Computed values

Calculations on neutral antisite Sn on the Sr sublattice (SnSr) in Sr₂Mg₆Sn₃ [P31m, No. 157] (33-atom cell, from the pure elements) with PET-OMAD-S (machine-learned potential) yield an energy of formation of 2.32 eV.
With HSE06+D3, we obtain for ZrP2O6F2 [P-3m1] a cell length a of 5.443 Å, a c of 6.012 Å, a crystal density of 3.091 g cm⁻³, a mean nearest-neighbor separation of 1.560 Å and an average spacing between neighboring layers of 6.012 Å.